| formula | space group | system | theory | electronic permittivity, as AMSET was given it |
|---|---|---|---|---|
| AgCu2Sc3Se6 (silver copper scandium selenide) | P31m, #157 | temperature: 900, bands: hse06, carriers: electrons, doping: 19 | perturbation theory (r²SCAN) | 9.9 |
| ordered Mg0.25Cd0.75Sb2 | C222, #21 | temperature: 600, bands: hse06, carriers: holes, doping: 19 | perturbation theory (r²SCAN) | 16.5 |